Formula; System; Method; Remark; Result
cubic yttrium(III) oxide; Bi-for-Y substitution, 6-fold O-coordinated Y site, mean distance 2.28 Å, total magnetic moment 1 μB for q = -3 and 0 μB for q = -4; HISS; "one charge is never the lowest (negative U); it has rearranged away from the named sites; the same atoms are lower as another defect; such values missed their lab check"; E_opt (vertical), electron photoionization to the conduction band from charge -4 1.64 eV
baddeleyite (zirconium oxide); Tc-for-Zr substitution, total magnetic moment 1 μB for q = -4 and 0 μB for q = -5; HISS; "one charge is never the lowest (negative U); such values missed their lab check"; E_opt (vertical), electron photoionization to the conduction band from charge -5 1.35 eV
monoclinic hafnium dioxide; interstitial W, total magnetic moment 1 μB for q = -1 and 0 μB for q = -2; HISS; such values missed their lab check; E_opt (vertical), electron photoionization to the conduction band from charge -2 1.52 eV